Ca5Pd6In [Immm] was studied in r²SCAN, where its spectral width of the indefinite-permittivity range equals 0.00 eV and its average interband ε₂ between 800 and 2500 nm equals 42.

C4H6O7Sr [P21] was studied in r²SCAN, where its band gap E_g neglecting spin-orbit coupling (r2SCAN) equals 5.23 eV.

Within r²SCAN, Y3PtAl3Ge2 [P-62m] is found to have a L* value of 76, a CIELAB a* of 0.00, a color parameter b* of -3 and a C* of 3.

Within r²SCAN+rVV10, potassium triiodomercurate (KHgI3) [Pna21] is found to have an average electron effective mass of 0.53 m_e.

Within HSE, Ce2AsI2 [P-3m1] is found to have a theoretical E_g of 0.00 eV.

Nb3TeBr3Cl4 [P3m1] was studied in r²SCAN+rVV10, where its average volume per atom equals 25.8 Å3/atom.

C16H12O2 [P21] was studied in r²SCAN+rVV10, where its average volume per atom equals 9.4 Å3/atom.

Within r²SCAN, Hf3Zn2 [P4/mmm] is found to have a 400–700 nm absorption cross section per volume of a sphere in water in the small-particle limit of 13 μm²/μm³ and a 700–1350 nm absorption cross section per volume of a sphere in water in the small-particle limit of 4.8 μm²/μm³.